Relaxed structures from a DFT study of Th substituting for Ir at the Σ9 (221)[1-10] symmetric tilt grain boundary in fcc Ir; one Th atom per 0.45 nm² of boundary, pulled along its normal at 0 K with the lateral lattice held, 76-site bicrystal 5.4 Å across at its narrowest with boundaries 13 Å apart

They can include metastable forms, forms that only their symmetry keeps from distorting, and reference structures, such as a clean host or a free molecule. Many lattices were held, and may come from another functional. Learned potentials proposed many of the starting structures, and made any amorphous part.

A periodic cell (74 Ir and 2 Th atoms), relaxed in r2SCAN with the lattice held, which leaves a compressive stress of 8.9 GPa along z:
76
Lattice="5.4485 0 0 2.7242 8.1727 0 0 0 25.0078" pbc="T T T"
Ir 4.767 6.285 0.531
Ir 7.492 6.507 0.533
Ir 0.715 0.294 1.338
Ir 3.371 0.292 1.337
Ir 4.772 2.645 1.648
Ir 2.045 2.557 1.797
Ir 3.411 4.849 2.384
Ir 6.125 4.848 2.387
Ir 4.769 7.067 3.12
Ir 7.489 7.1 3.124
Ir 3.414 1.232 3.749
Ir 0.67 1.24 3.753
Ir 2.045 3.499 4.319
Ir 4.765 3.5 4.299
Ir 3.401 5.738 5
Ir 6.133 5.739 5.012
Ir 4.766 8.042 5.619
Ir 7.491 8.04 5.632
Ir 6.126 2.133 6.237
Ir 3.409 2.143 6.255
Ir 2.042 4.362 6.895
Ir 4.769 4.362 6.898
Ir 6.129 6.649 7.504
Ir 3.407 6.691 7.479
Ir 2.042 0.78 8.16
Ir 4.768 0.782 8.157
Ir 3.403 3.034 8.842
Ir 6.131 3.022 8.851
Ir 2.04 5.305 9.402
Ir 4.771 5.304 9.398
Ir 6.129 7.52 10.035
Ir 3.406 7.58 10.009
Ir 2.069 1.586 10.73
Ir 4.74 1.589 10.729
Ir 3.407 3.937 11.305
Th 6.132 4.016 11.874
Ir 4.708 6.352 11.915
Ir 7.55 6.356 11.911
Ir 0.678 1.667 13.036
Ir 3.403 1.889 13.035
Ir 4.798 7.882 13.841
Ir 7.455 7.88 13.842
Ir 3.398 5.529 14.152
Ir 6.124 5.617 14.301
Ir 2.045 3.326 14.891
Ir 4.759 3.325 14.887
Ir 0.681 1.074 15.628
Ir 3.401 1.107 15.624
Ir 4.756 6.942 16.253
Ir 7.5 6.934 16.256
Ir 3.405 4.674 16.802
Ir 6.124 4.675 16.823
Ir 2.037 2.435 17.516
Ir 4.768 2.436 17.504
Ir 0.679 0.134 18.136
Ir 3.404 0.132 18.123
Ir 2.044 6.041 18.741
Ir 4.761 6.031 18.759
Ir 3.401 3.812 19.402
Ir 6.128 3.812 19.399
Ir 2.041 1.525 20.008
Ir 4.763 1.483 19.983
Ir 3.402 7.392 20.661
Ir 6.128 7.394 20.664
Ir 4.767 5.14 21.346
Ir 2.039 5.152 21.355
Ir 3.399 2.87 21.902
Ir 6.129 2.869 21.906
Ir 4.764 0.594 22.513
Ir 2.04 0.654 22.539
Ir 3.43 6.585 23.233
Ir 6.101 6.588 23.234
Ir 4.763 4.237 23.81
Ir 0.619 1.818 24.415
Ir 3.461 1.822 24.419
Th 2.038 4.158 24.378

A periodic cell (74 Ir and 2 Th atoms), relaxed in r2SCAN with the lattice held, which leaves a tensile stress of 6.8 GPa along z:
76
Lattice="5.4485 0 0 2.7242 8.1727 0 0 0 25.758" pbc="T T T"
Ir 4.767 6.251 0.546
Ir 7.493 6.508 0.545
Ir 0.717 0.299 1.421
Ir 3.376 0.296 1.422
Ir 4.775 2.626 1.694
Ir 2.049 2.553 1.91
Ir 3.42 4.846 2.493
Ir 6.123 4.844 2.492
Ir 4.773 7.071 3.232
Ir 7.493 7.093 3.227
Ir 0.675 1.232 3.887
Ir 3.418 1.225 3.882
Ir 4.77 3.498 4.441
Ir 2.049 3.498 4.465
Ir 3.406 5.738 5.161
Ir 6.137 5.739 5.177
Ir 4.769 8.037 5.788
Ir 7.495 8.037 5.802
Ir 3.414 2.141 6.438
Ir 6.13 2.131 6.42
Ir 2.047 4.364 7.099
Ir 4.772 4.363 7.103
Ir 3.411 6.692 7.691
Ir 6.133 6.652 7.719
Ir 2.043 0.778 8.388
Ir 4.774 0.782 8.382
Ir 3.406 3.029 9.084
Ir 6.133 3.023 9.094
Ir 4.775 5.306 9.647
Ir 2.043 5.307 9.656
Ir 6.132 7.524 10.302
Ir 3.41 7.578 10.278
Ir 2.069 1.603 11.033
Ir 4.746 1.606 11.032
Ir 3.411 3.937 11.558
Th 6.137 4.054 12.27
Ir 4.715 6.43 12.259
Ir 7.552 6.435 12.253
Ir 0.678 1.66 13.424
Ir 3.404 1.917 13.425
Ir 4.795 7.871 14.301
Ir 7.454 7.869 14.3
Ir 3.396 5.541 14.571
Ir 6.122 5.615 14.789
Ir 2.048 3.324 15.371
Ir 4.751 3.323 15.372
Ir 0.678 1.075 16.106
Ir 3.398 1.097 16.111
Ir 4.753 6.944 16.762
Ir 7.496 6.937 16.766
Ir 3.401 4.67 17.32
Ir 6.122 4.67 17.344
Ir 4.765 2.43 18.04
Ir 2.034 2.429 18.056
Ir 0.676 0.131 18.681
Ir 3.402 0.131 18.667
Ir 2.041 6.037 19.299
Ir 4.758 6.027 19.317
Ir 3.399 3.805 19.982
Ir 6.124 3.804 19.978
Ir 2.038 1.516 20.598
Ir 4.76 1.476 20.57
Ir 3.397 7.386 21.261
Ir 6.128 7.39 21.267
Ir 2.038 5.145 21.973
Ir 4.765 5.139 21.963
Ir 3.396 2.863 22.526
Ir 6.128 2.862 22.535
Ir 2.039 0.645 23.181
Ir 4.761 0.59 23.157
Ir 3.425 6.562 23.911
Ir 6.102 6.565 23.912
Ir 4.76 4.231 24.436
Ir 0.619 1.733 25.132
Ir 3.456 1.738 25.138
Th 2.034 4.114 25.149

A periodic cell (74 Ir and 2 Th atoms), relaxed in r2SCAN with the lattice held, which leaves a tensile stress of 16.8 GPa along z:
76
Lattice="5.4485 0 0 2.7242 8.1727 0 0 0 26.5083" pbc="T T T"
Ir 7.494 6.699 0.31
Ir 4.766 6.243 0.595
Ir 0.726 0.329 1.51
Ir 3.369 0.327 1.512
Ir 4.774 2.635 1.686
Ir 2.049 2.572 2.098
Ir 3.436 4.837 2.657
Ir 6.108 4.837 2.653
Ir 4.775 7.079 3.34
Ir 7.492 7.088 3.311
Ir 0.675 1.216 4.04
Ir 3.421 1.213 4.034
Ir 2.05 3.507 4.633
Ir 4.771 3.488 4.617
Ir 3.407 5.749 5.326
Ir 6.138 5.749 5.348
Ir 4.77 8.031 5.965
Ir 7.497 8.035 5.982
Ir 3.416 2.143 6.624
Ir 6.132 2.133 6.611
Ir 2.047 4.378 7.298
Ir 4.775 4.374 7.312
Ir 3.413 6.69 7.907
Ir 6.134 6.659 7.936
Ir 2.044 0.774 8.612
Ir 4.777 0.779 8.595
Ir 3.407 3.038 9.319
Ir 6.137 3.034 9.308
Ir 2.041 5.309 9.909
Ir 4.781 5.309 9.889
Ir 3.412 7.567 10.544
Ir 6.136 7.53 10.576
Ir 2.071 1.641 11.265
Ir 4.751 1.644 11.267
Ir 3.415 3.941 11.819
Ir 4.722 6.498 12.59
Ir 7.546 6.499 12.583
Th 6.14 4.061 12.801
Ir 0.683 1.476 13.564
Ir 3.411 1.932 13.849
Ir 4.807 7.847 14.766
Ir 7.451 7.846 14.764
Ir 3.403 5.54 14.941
Ir 6.128 5.602 15.352
Ir 2.069 3.338 15.908
Ir 4.741 3.337 15.91
Ir 0.684 1.086 16.566
Ir 3.402 1.096 16.594
Ir 4.756 6.962 17.288
Ir 7.502 6.958 17.294
Ir 3.406 4.687 17.871
Ir 6.127 4.667 17.887
Ir 2.038 2.426 18.602
Ir 4.77 2.425 18.58
Ir 0.679 0.14 19.236
Ir 3.407 0.143 19.219
Ir 2.045 6.041 19.865
Ir 4.761 6.031 19.878
Ir 3.402 3.8 20.566
Ir 6.13 3.796 20.553
Ir 2.043 1.515 21.189
Ir 4.764 1.484 21.161
Ir 3.4 7.396 21.849
Ir 6.133 7.4 21.866
Ir 2.04 5.141 22.562
Ir 4.769 5.136 22.573
Ir 3.396 2.865 23.143
Ir 6.136 2.865 23.163
Ir 2.041 0.644 23.83
Ir 4.765 0.607 23.798
Ir 3.426 6.53 24.522
Ir 6.106 6.533 24.518
Ir 4.762 4.233 25.073
Ir 0.63 1.675 25.836
Ir 3.455 1.676 25.844
Th 2.037 4.114 26.055

A periodic cell (74 Ir and 2 Th atoms), relaxed in r2SCAN with the lattice held, which leaves a tensile stress of 20.3 GPa along z:
76
Lattice="5.4485 0 0 2.7242 8.1727 0 0 0 27.2585" pbc="T T T"
Ir 4.8 5.991 0.879
Ir 0.745 0.212 1.617
Ir 3.353 0.198 1.644
Ir 4.759 2.533 1.729
Ir 2.037 2.475 2.049
Ir 3.442 4.679 2.872
Ir 6.101 4.675 2.882
Ir 4.769 6.948 3.458
Ir 7.487 6.977 3.524
Ir 0.675 1.069 4.209
Ir 3.413 1.079 4.194
Ir 2.046 3.342 4.79
Ir 4.767 3.302 4.891
Ir 3.406 5.621 5.466
Ir 6.132 5.618 5.519
Ir 4.767 7.894 6.181
Ir 7.497 7.903 6.182
Ir 0.687 1.989 6.828
Ir 3.414 1.993 6.864
Ir 2.044 4.261 7.477
Ir 4.773 4.264 7.508
Ir 3.411 6.535 8.126
Ir 6.132 6.529 8.148
Ir 2.038 0.619 8.826
Ir 4.774 0.613 8.819
Ir 3.403 2.942 9.498
Ir 6.133 2.92 9.479
Ir 2.033 5.175 10.157
Ir 4.785 5.174 10.161
Ir 6.133 7.387 10.848
Ir 3.396 7.408 10.854
Ir 2.071 1.566 11.377
Ir 4.739 1.561 11.389
Ir 3.405 3.767 12.104
Ir 4.777 6.123 12.855
Ir 7.471 6.216 12.927
Ir 0.745 0.269 13.229
Th 6.122 3.384 13.615
Ir 3.381 2.184 14.506
Ir 7.433 7.965 15.246
Ir 4.827 7.979 15.272
Ir 3.419 5.649 15.377
Ir 6.142 5.702 15.679
Ir 2.078 3.499 16.509
Ir 4.738 3.495 16.5
Ir 3.41 1.228 17.086
Ir 0.692 1.198 17.153
Ir 4.766 7.094 17.819
Ir 7.505 7.104 17.833
Ir 6.133 4.832 18.419
Ir 3.412 4.872 18.516
Ir 2.048 2.556 19.146
Ir 4.773 2.553 19.094
Ir 0.683 0.271 19.808
Ir 3.412 0.279 19.806
Ir 4.766 6.181 20.49
Ir 7.492 6.185 20.455
Ir 3.407 3.91 21.135
Ir 6.135 3.913 21.105
Ir 2.048 1.645 21.775
Ir 4.769 1.639 21.753
Ir 3.405 7.562 22.445
Ir 6.142 7.555 22.453
Ir 4.776 5.233 23.125
Ir 2.046 5.255 23.106
Ir 3.395 3 23.788
Ir 6.146 2.999 23.783
Ir 2.046 0.787 24.474
Ir 4.784 0.766 24.481
Ir 3.44 6.614 25.016
Ir 6.109 6.61 25.004
Ir 4.775 4.409 25.731
Ir 3.402 2.054 26.477
Ir 0.708 1.96 26.552
Ir 7.433 7.907 26.858
Th 2.059 4.793 27.244

A periodic cell (74 Ir and 2 Th atoms), relaxed in r2SCAN with the lattice held, which leaves a tensile stress of 19.3 GPa along z:
76
Lattice="5.4485 0 0 2.7242 8.1727 0 0 0 28.0087" pbc="T T T"
Ir 4.807 2.648 1.199
Ir 4.776 5.52 1.195
Ir 3.404 7.895 1.779
Ir 6.143 7.886 1.783
Ir 2.038 1.915 2.493
Ir 3.434 4.117 3.085
Ir 6.116 4.119 3.085
Ir 4.772 6.466 3.699
Ir 7.494 6.458 3.699
Ir 0.668 0.549 4.415
Ir 3.427 0.552 4.397
Ir 2.048 2.831 5.019
Ir 4.77 2.795 5.102
Ir 3.406 5.109 5.674
Ir 6.135 5.104 5.708
Ir 4.772 7.363 6.408
Ir 7.501 7.376 6.401
Ir 0.689 1.473 7.023
Ir 3.413 1.472 7.044
Ir 2.044 3.735 7.688
Ir 4.776 3.735 7.727
Ir 3.413 6.002 8.339
Ir 6.134 5.994 8.351
Ir 2.045 0.108 9.027
Ir 4.778 0.108 9.005
Ir 3.408 2.394 9.738
Ir 6.138 2.401 9.697
Ir 4.775 4.655 10.348
Ir 2.04 4.646 10.366
Ir 3.411 6.946 11.025
Ir 6.143 6.909 10.987
Ir 2.049 1.032 11.616
Ir 4.781 1.037 11.623
Ir 3.411 3.213 12.361
Ir 1.981 5.582 12.905
Ir 4.84 5.589 12.916
Ir 3.41 7.789 13.603
Th 6.137 2.925 13.972
Ir 3.412 2.653 15.2
Ir 3.365 5.526 15.204
Ir 2.046 0.284 15.789
Ir 4.786 0.278 15.785
Ir 6.159 6.257 16.5
Ir 2.071 4.052 17.093
Ir 4.753 4.056 17.091
Ir 0.695 1.715 17.705
Ir 3.417 1.706 17.704
Ir 4.762 7.621 18.404
Ir 7.52 7.623 18.423
Ir 6.14 5.342 19.026
Ir 3.418 5.378 19.109
Ir 2.053 3.068 19.715
Ir 4.782 3.064 19.68
Ir 0.686 0.797 20.408
Ir 3.416 0.811 20.414
Ir 7.499 6.701 21.03
Ir 4.775 6.702 21.05
Ir 3.411 4.438 21.733
Ir 6.144 4.438 21.695
Ir 4.774 2.171 22.345
Ir 2.053 2.18 22.358
Ir 3.408 8.066 23.011
Ir 6.141 8.066 23.033
Ir 2.049 5.773 23.703
Ir 4.778 5.78 23.745
Ir 3.411 3.519 24.354
Ir 6.146 3.528 24.373
Ir 4.775 1.229 25.031
Ir 2.043 1.265 24.993
Ir 3.406 7.137 25.629
Ir 6.138 7.142 25.621
Ir 4.777 4.961 26.366
Ir 3.345 2.586 26.92
Ir 6.204 2.592 26.912
Ir 4.776 0.385 27.608
Th 2.051 5.248 27.976

A periodic cell (74 Ir and 2 Th atoms), relaxed in r2SCAN with the lattice held, which leaves a tensile stress of 21.4 GPa along z:
76
Lattice="5.4485 0 0 2.7242 8.1727 0 0 0 28.759" pbc="T T T"
Th 2.054 5.249 0.017
Ir 5.281 3.274 0.822
Ir 4.667 5.765 1.378
Ir 3.191 8.033 1.862
Ir 5.979 8.043 1.973
Ir 1.668 2.064 2.663
Ir 5.907 4.302 3.213
Ir 3.217 4.363 3.296
Ir 4.566 6.662 3.874
Ir 7.294 6.662 3.893
Ir 0.46 0.751 4.611
Ir 3.21 0.753 4.579
Ir 1.834 3.037 5.156
Ir 4.558 3.01 5.257
Ir 3.201 5.305 5.873
Ir 5.927 5.302 5.912
Ir 4.565 7.566 6.603
Ir 7.29 7.575 6.588
Ir 3.201 1.681 7.22
Ir 5.921 1.681 7.22
Ir 1.837 3.93 7.9
Ir 4.562 3.922 7.938
Ir 3.198 6.213 8.504
Ir 5.916 6.205 8.55
Ir 1.822 0.327 9.225
Ir 4.563 0.323 9.219
Ir 5.932 2.597 9.918
Ir 3.202 2.596 10.04
Ir 1.831 4.881 10.492
Ir 4.566 4.887 10.492
Ir 5.926 7.12 11.179
Ir 3.192 7.15 11.301
Ir 1.848 1.212 11.874
Ir 4.58 1.231 11.868
Ir 3.317 3.301 12.959
Ir 7.163 5.683 13.04
Ir 4.617 5.65 13.073
Ir 3.287 7.761 13.983
Th 6.131 2.924 14.396
Ir 2.903 4.899 15.201
Ir 3.519 2.408 15.758
Ir 4.995 0.14 16.24
Ir 2.208 0.131 16.355
Ir 6.518 6.11 17.044
Ir 2.279 3.872 17.592
Ir 4.969 3.809 17.677
Ir 0.892 1.511 18.273
Ir 3.62 1.511 18.254
Ir 4.976 7.42 18.96
Ir 7.726 7.423 18.992
Ir 6.352 5.136 19.536
Ir 3.628 5.163 19.637
Ir 2.258 2.872 20.292
Ir 4.985 2.868 20.254
Ir 0.895 0.598 20.969
Ir 3.62 0.607 20.983
Ir 2.265 6.492 21.6
Ir 4.984 6.492 21.6
Ir 6.349 4.243 22.28
Ir 3.623 4.251 22.318
Ir 2.269 1.969 22.931
Ir 4.987 1.96 22.884
Ir 6.363 7.847 23.606
Ir 3.622 7.85 23.599
Ir 2.253 5.576 24.298
Ir 4.983 5.578 24.42
Ir 3.619 3.287 24.873
Ir 6.354 3.293 24.873
Ir 2.259 1.053 25.559
Ir 4.992 1.023 25.682
Ir 3.605 6.942 26.248
Ir 6.337 6.961 26.254
Ir 4.869 4.871 27.337
Ir 1.021 2.489 27.421
Ir 3.566 2.523 27.454
Ir 4.894 0.411 28.364

A periodic cell (74 Ir and 2 Th atoms), relaxed in r2SCAN with the lattice held, which leaves a tensile stress of 20.9 GPa along z:
76
Lattice="5.4485 0 0 2.7242 8.1727 0 0 0 29.1341" pbc="T T T"
Ir 5.401 3.286 0.774
Ir 4.58 5.676 1.462
Ir 2.986 7.954 1.782
Ir 5.762 7.96 2.183
Ir 1.472 1.949 2.768
Ir 5.705 4.174 3.277
Ir 3.007 4.285 3.445
Ir 4.363 6.551 3.966
Ir 7.106 6.57 4.046
Ir 0.273 0.645 4.741
Ir 3.015 0.652 4.718
Ir 1.629 2.938 5.262
Ir 4.367 2.917 5.354
Ir 3.019 5.212 5.989
Ir 5.739 5.195 6.038
Ir 4.376 7.463 6.718
Ir 7.1 7.474 6.706
Ir 3.011 1.582 7.333
Ir 5.731 1.588 7.329
Ir 1.644 3.823 8.016
Ir 4.372 3.822 8.047
Ir 3.008 6.106 8.613
Ir 5.725 6.101 8.671
Ir 1.634 0.227 9.327
Ir 4.366 0.224 9.333
Ir 5.742 2.491 10.028
Ir 3.012 2.49 10.153
Ir 1.638 4.772 10.608
Ir 4.371 4.772 10.614
Ir 3.003 7.046 11.345
Ir 5.731 7.023 11.285
Ir 1.657 1.111 11.996
Ir 4.395 1.118 11.994
Ir 3.213 3.234 13.059
Ir 6.966 5.615 13.148
Ir 4.395 5.609 13.182
Ir 2.99 7.712 14.021
Th 6.068 2.914 14.481
Ir 2.786 4.885 15.341
Ir 3.606 2.494 16.028
Ir 5.201 0.217 16.35
Ir 2.424 0.21 16.749
Ir 6.715 6.221 17.334
Ir 2.481 3.996 17.844
Ir 5.18 3.885 18.011
Ir 3.823 1.619 18.533
Ir 1.08 1.6 18.611
Ir 5.171 7.518 19.285
Ir 7.914 7.525 19.307
Ir 6.558 5.232 19.828
Ir 3.819 5.252 19.921
Ir 2.447 2.975 20.604
Ir 5.168 2.958 20.554
Ir 1.087 0.696 21.273
Ir 3.81 0.707 21.285
Ir 2.456 6.582 21.895
Ir 5.176 6.588 21.898
Ir 3.815 4.348 22.614
Ir 6.542 4.347 22.583
Ir 2.461 2.069 23.237
Ir 5.179 2.064 23.18
Ir 3.821 7.946 23.899
Ir 6.553 7.942 23.894
Ir 2.445 5.679 24.595
Ir 5.175 5.679 24.72
Ir 3.815 3.397 25.18
Ir 6.549 3.397 25.174
Ir 2.456 1.146 25.851
Ir 5.184 1.124 25.911
Ir 3.792 7.052 26.56
Ir 6.53 7.058 26.563
Ir 4.975 4.936 27.626
Ir 1.221 2.555 27.714
Ir 3.792 2.561 27.749
Ir 5.198 0.459 28.587
Th 2.12 5.256 29.046

A periodic cell (74 Ir and 2 Th atoms), relaxed in r2SCAN with the lattice held, which leaves a tensile stress of 21.1 GPa along z:
76
Lattice="5.4485 0 0 2.7242 8.1727 0 0 0 28.9466" pbc="T T T"
Ir 5.345 3.265 0.798
Ir 4.616 5.714 1.418
Ir 3.075 7.984 1.827
Ir 5.859 8.002 2.092
Ir 1.558 2.003 2.715
Ir 5.803 4.238 3.245
Ir 3.109 4.328 3.373
Ir 4.462 6.606 3.918
Ir 7.201 6.619 3.962
Ir 0.364 0.698 4.678
Ir 3.109 0.702 4.652
Ir 1.729 2.988 5.208
Ir 4.46 2.964 5.305
Ir 3.108 5.259 5.93
Ir 5.831 5.247 5.973
Ir 7.193 7.523 6.646
Ir 4.469 7.514 6.661
Ir 3.103 1.631 7.274
Ir 5.823 1.634 7.274
Ir 1.738 3.875 7.958
Ir 4.465 3.87 7.992
Ir 3.1 6.158 8.558
Ir 5.818 6.152 8.609
Ir 1.725 0.276 9.275
Ir 4.461 0.272 9.276
Ir 5.835 2.542 9.975
Ir 3.105 2.541 10.097
Ir 1.731 4.825 10.548
Ir 4.465 4.828 10.549
Ir 5.825 7.071 11.23
Ir 3.094 7.096 11.321
Ir 1.751 1.16 11.937
Ir 4.486 1.173 11.935
Ir 3.27 3.258 13.03
Ir 4.498 5.624 13.125
Ir 7.052 5.645 13.091
Ir 3.125 7.727 13.998
Th 6.107 2.917 14.447
Ir 2.833 4.911 15.271
Ir 3.562 2.463 15.891
Ir 5.101 0.193 16.302
Ir 2.317 0.175 16.564
Ir 6.618 6.173 17.188
Ir 2.374 3.939 17.718
Ir 5.069 3.849 17.846
Ir 0.977 1.558 18.435
Ir 3.716 1.571 18.391
Ir 5.069 7.475 19.125
Ir 7.814 7.479 19.15
Ir 6.449 5.189 19.681
Ir 3.718 5.213 19.777
Ir 2.347 2.929 20.446
Ir 5.07 2.918 20.404
Ir 0.985 0.654 21.119
Ir 3.71 0.664 21.134
Ir 2.355 6.543 21.748
Ir 5.075 6.546 21.746
Ir 6.44 4.302 22.431
Ir 3.713 4.307 22.465
Ir 5.078 2.019 23.03
Ir 2.36 2.025 23.082
Ir 3.717 7.904 23.75
Ir 6.453 7.902 23.748
Ir 2.343 5.635 24.448
Ir 5.072 5.635 24.57
Ir 3.713 3.348 25.022
Ir 6.446 3.352 25.02
Ir 2.353 1.106 25.703
Ir 5.084 1.082 25.792
Ir 3.692 7.004 26.409
Ir 6.427 7.017 26.41
Ir 4.908 4.92 27.505
Ir 1.126 2.533 27.563
Ir 3.681 2.553 27.597
Ir 5.054 0.448 28.469
Th 2.071 5.259 28.922

A periodic cell (74 Ir and 2 Th atoms), relaxed in PBEsol with the lattice held, which leaves a compressive stress of 8.3 GPa along z:
76
Lattice="5.4219 0 0 2.7109 8.1328 0 0 0 24.8855" pbc="T T T"
Ir 4.744 6.258 0.525
Ir 7.455 6.468 0.532
Ir 0.709 0.293 1.321
Ir 3.357 0.292 1.319
Ir 4.748 2.643 1.624
Ir 2.035 2.551 1.781
Ir 3.391 4.831 2.364
Ir 6.098 4.83 2.367
Ir 4.745 7.04 3.099
Ir 7.453 7.073 3.107
Ir 0.667 1.239 3.725
Ir 3.397 1.232 3.722
Ir 2.035 3.486 4.293
Ir 4.742 3.487 4.271
Ir 3.385 5.713 4.969
Ir 6.102 5.715 4.979
Ir 4.742 8.006 5.586
Ir 7.454 8.005 5.599
Ir 3.392 2.136 6.22
Ir 6.096 2.129 6.204
Ir 2.032 4.347 6.858
Ir 4.745 4.347 6.859
Ir 3.389 6.659 7.443
Ir 6.097 6.624 7.465
Ir 2.032 0.782 8.115
Ir 4.744 0.783 8.112
Ir 3.386 3.023 8.798
Ir 6.1 3.013 8.806
Ir 2.029 5.283 9.355
Ir 4.748 5.282 9.351
Ir 3.389 7.55 9.957
Ir 6.098 7.496 9.981
Ir 2.055 1.584 10.676
Ir 4.719 1.586 10.675
Ir 3.389 3.933 11.264
Th 6.101 3.996 11.806
Ir 4.689 6.321 11.848
Ir 7.508 6.325 11.845
Ir 0.674 1.668 12.974
Ir 3.386 1.879 12.967
Ir 4.772 7.845 13.762
Ir 7.42 7.843 13.763
Ir 3.382 5.495 14.068
Ir 6.094 5.586 14.224
Ir 2.031 3.307 14.809
Ir 4.738 3.306 14.807
Ir 0.676 1.064 15.55
Ir 3.384 1.097 15.542
Ir 4.732 6.905 16.165
Ir 7.462 6.898 16.168
Ir 3.387 4.65 16.713
Ir 6.095 4.65 16.736
Ir 2.027 2.422 17.422
Ir 4.744 2.424 17.412
Ir 0.675 0.132 18.042
Ir 3.387 0.131 18.029
Ir 2.033 6.008 18.647
Ir 4.737 6.001 18.663
Ir 3.385 3.79 19.302
Ir 6.098 3.79 19.301
Ir 2.032 1.513 19.908
Ir 4.74 1.478 19.886
Ir 3.385 7.353 20.555
Ir 6.097 7.355 20.558
Ir 2.029 5.124 21.249
Ir 4.743 5.113 21.242
Ir 3.382 2.855 21.794
Ir 6.101 2.854 21.798
Ir 2.031 0.641 22.423
Ir 4.741 0.587 22.399
Ir 3.411 6.551 23.118
Ir 6.075 6.553 23.119
Ir 4.741 4.203 23.708
Th 2.029 4.141 24.248
Ir 0.621 1.811 24.287
Ir 3.44 1.816 24.29

A periodic cell (74 Ir and 2 Th atoms), relaxed in PBEsol with the lattice held, which leaves a tensile stress of 7.9 GPa along z:
76
Lattice="5.4219 0 0 2.7109 8.1328 0 0 0 25.6321" pbc="T T T"
Ir 4.738 6.239 0.542
Ir 7.451 6.482 0.548
Ir 0.705 0.313 1.406
Ir 3.355 0.31 1.406
Ir 4.744 2.647 1.649
Ir 2.032 2.56 1.897
Ir 3.394 4.842 2.474
Ir 6.089 4.84 2.473
Ir 4.742 7.058 3.213
Ir 7.45 7.079 3.212
Ir 0.666 1.245 3.861
Ir 3.394 1.239 3.857
Ir 2.032 3.499 4.44
Ir 4.74 3.498 4.413
Ir 3.383 5.727 5.131
Ir 6.1 5.728 5.146
Ir 4.74 8.015 5.757
Ir 7.452 8.015 5.771
Ir 3.39 2.149 6.404
Ir 6.094 2.142 6.389
Ir 2.031 4.364 7.064
Ir 4.742 4.362 7.065
Ir 6.096 6.64 7.681
Ir 3.388 6.674 7.657
Ir 2.028 0.796 8.343
Ir 4.744 0.799 8.337
Ir 3.384 3.033 9.043
Ir 6.098 3.028 9.051
Ir 2.025 5.299 9.611
Ir 4.747 5.298 9.603
Ir 6.097 7.514 10.246
Ir 3.388 7.562 10.223
Ir 2.051 1.613 10.98
Ir 4.72 1.616 10.979
Ir 3.388 3.949 11.523
Th 6.1 4.038 12.205
Ir 4.691 6.406 12.185
Ir 7.505 6.41 12.18
Ir 0.671 1.661 13.364
Ir 3.384 1.904 13.358
Ir 4.767 7.833 14.222
Ir 7.417 7.831 14.222
Ir 3.378 5.496 14.465
Ir 6.09 5.583 14.714
Ir 2.033 3.303 15.289
Ir 4.728 3.301 15.29
Ir 0.672 1.065 16.028
Ir 3.379 1.086 16.029
Ir 4.727 6.905 16.673
Ir 7.456 6.899 16.677
Ir 3.381 4.646 17.228
Ir 6.09 4.644 17.256
Ir 4.738 2.416 17.948
Ir 2.021 2.415 17.962
Ir 0.669 0.129 18.587
Ir 3.382 0.128 18.573
Ir 2.028 6.002 19.205
Ir 4.731 5.995 19.22
Ir 3.379 3.782 19.881
Ir 6.091 3.78 19.88
Ir 2.025 1.504 20.497
Ir 4.734 1.47 20.473
Ir 3.377 7.344 21.153
Ir 6.094 7.347 21.159
Ir 2.024 5.116 21.867
Ir 4.738 5.11 21.859
Ir 3.375 2.845 22.419
Ir 6.096 2.845 22.427
Ir 4.734 0.581 23.039
Ir 2.025 0.629 23.062
Ir 3.402 6.528 23.796
Ir 6.07 6.53 23.796
Ir 4.733 4.195 24.339
Ir 0.616 1.733 24.996
Ir 3.431 1.737 25.001
Th 2.021 4.105 25.02

A periodic cell (74 Ir and 2 Th atoms), relaxed in PBEsol with the lattice held, which leaves a tensile stress of 18.7 GPa along z:
76
Lattice="5.4219 0 0 2.7109 8.1328 0 0 0 26.3786" pbc="T T T"
Ir 7.444 6.592 0.474
Ir 4.732 6.28 0.588
Ir 0.697 0.399 1.496
Ir 3.35 0.4 1.496
Ir 4.736 2.762 1.453
Ir 2.022 2.623 2.103
Ir 3.398 4.892 2.592
Ir 6.074 4.891 2.585
Ir 4.737 7.123 3.331
Ir 7.443 7.13 3.308
Ir 0.659 1.282 4.024
Ir 3.391 1.282 4.016
Ir 2.026 3.563 4.6
Ir 4.736 3.551 4.564
Ir 3.378 5.789 5.299
Ir 6.096 5.788 5.317
Ir 4.736 8.063 5.941
Ir 7.446 8.064 5.959
Ir 3.386 2.209 6.583
Ir 6.089 2.202 6.578
Ir 2.026 4.425 7.272
Ir 4.736 4.42 7.273
Ir 3.384 6.729 7.871
Ir 6.091 6.698 7.899
Ir 4.74 0.867 8.55
Ir 2.023 0.864 8.563
Ir 3.38 3.093 9.313
Ir 6.094 3.091 9.29
Ir 4.745 5.359 9.841
Ir 2.019 5.359 9.863
Ir 3.383 7.627 10.462
Ir 6.093 7.587 10.49
Ir 2.047 1.695 11.272
Ir 4.721 1.695 11.278
Ir 3.384 4.029 11.832
Ir 4.692 6.526 12.459
Ir 7.492 6.524 12.457
Th 6.095 4.086 12.693
Ir 0.675 1.55 13.67
Ir 3.387 1.858 13.776
Ir 3.384 5.378 14.647
Ir 4.769 7.739 14.685
Ir 7.422 7.74 14.685
Ir 6.097 5.516 15.29
Ir 2.045 3.247 15.773
Ir 4.722 3.246 15.779
Ir 0.676 1.008 16.498
Ir 3.382 1.015 16.52
Ir 4.729 6.856 17.204
Ir 7.46 6.856 17.212
Ir 3.383 4.587 17.752
Ir 6.094 4.574 17.788
Ir 2.023 2.35 18.506
Ir 4.742 2.349 18.488
Ir 0.673 0.074 19.147
Ir 3.383 0.075 19.129
Ir 2.03 5.936 19.766
Ir 4.734 5.928 19.771
Ir 3.383 3.718 20.461
Ir 6.093 3.713 20.46
Ir 2.029 1.44 21.087
Ir 4.735 1.408 21.06
Ir 3.379 7.27 21.738
Ir 6.096 7.273 21.751
Ir 2.025 5.046 22.479
Ir 4.739 5.044 22.502
Ir 3.375 2.779 23.03
Ir 6.101 2.779 23.051
Ir 4.736 0.51 23.65
Ir 2.027 0.551 23.679
Ir 3.399 6.442 24.466
Ir 6.072 6.442 24.459
Ir 4.735 4.108 25.022
Ir 0.628 1.614 25.645
Ir 3.427 1.612 25.647
Th 2.024 4.053 25.885
